Simulation summary

r2SCAN on HSE06 geometries run on baddeleyite (zirconium(IV) oxide), complex formed by Nb replacing Zr and C replacing O, charge -2, spin 1/2, on the O site with 4 Zr at a mean 2.21 Å, about C1 symmetry, nucleus: Nb with 1 C at 2.02 Å and 6 O at 2.10 to 2.33 Å, part of the defect and with the most spin (remark: not checked against measurements; the sign means little, as η is near 1) finished: CQ(⁹³Nb) = 94.4 MHz
DD-PBE0 on HSE06 geometries run on GaN (gallium mononitride), Nb replacing Ga, charge +1, spin 1/2, about C1 symmetry, nucleus: Nb with 4 N at 1.98 to 2.05 Å, part of the defect and with the most spin (remark: not checked against measurements) finished: CQ(⁹³Nb) = -66.7 MHz